## tetragonal Na4OBrI [I4mm]
HSE06+BSE results
exciton binding energy (lowest direct state): 0.663 eV
spectral position of the lowest-energy bright exciton: 2.846 eV
589 nm refractive index with excitonic contributions included: 2.003

## orthorhombic NaYLuF7 [Amm2]
HSE06+BSE results
remark: doubtful
exciton binding energy (lowest direct state): 3.393 eV
spectral position of the lowest-energy bright exciton: 5.177 eV
589 nm refractive index with excitonic contributions included: 1.515

## hexagonal La2O3 [P-3m1]
HSE06+BSE results
remark: doubtful
exciton binding energy (lowest direct state): 0.488 eV
589 nm refractive index with excitonic contributions included: 2.211
lab value: refractive index 1.89 (at 2000 nm)

## CdCN2 [R-3m]
HSE06+BSE results
exciton binding energy (lowest direct state): 0.406 eV
589 nm refractive index with excitonic contributions included: 2.144

## tetragonal YAlO2S [P4mm]
HSE06+BSE results
exciton binding energy (lowest direct state): 0.367 eV
589 nm refractive index with excitonic contributions included: 2.183

## trigonal ZrMo2O8 [P-3m1]
HSE06+BSE results
exciton binding energy (lowest direct state): 1.264 eV
spectral position of the lowest-energy bright exciton: 3.684 eV
589 nm refractive index with excitonic contributions included: 2.098

## tetragonal Li2SrSiO4 [I-42m]
G0W0+BSE results
exciton binding energy (lowest direct state): 0.920 eV
spectral position of the lowest-energy bright exciton: 7.308 eV
589 nm refractive index with excitonic contributions included: 1.774

## trigonal ordered K1.5Na0.5Mo0.5W0.5O4 [P3m1]
HSE06+BSE results
exciton binding energy (lowest direct state): 3.230 eV
spectral position of the lowest-energy bright exciton: 4.154 eV
589 nm refractive index with excitonic contributions included: 1.731

## LiNbO3-type MgTiO3 [R3c], ε_[11-20] = -1%, uniaxial
HSE06+BSE results
exciton binding energy (lowest direct state): 0.900 eV
spectral position of the lowest-energy bright exciton: 4.507 eV
589 nm refractive index with excitonic contributions included: 2.296
lab value: unstrained MgTiO3 (geikielite (hexagonal), R-3): refractive index 2.19 (mean index)

## cubic K3SeO4H [P-43m]
HSE06+BSE results
exciton binding energy (lowest direct state): 1.654 eV
spectral position of the lowest-energy bright exciton: 3.427 eV
589 nm refractive index with excitonic contributions included: 1.728

## orthorhombic YBO2S [Cmc21]
G0W0+BSE results
exciton binding energy (lowest direct state): 0.902 eV
spectral position of the lowest-energy bright exciton: 4.538 eV
589 nm refractive index with excitonic contributions included: 1.952

## CsBaSrO6I [R3]
HSE06+BSE results
exciton binding energy (lowest direct state): 1.496 eV
589 nm refractive index with excitonic contributions included: 1.873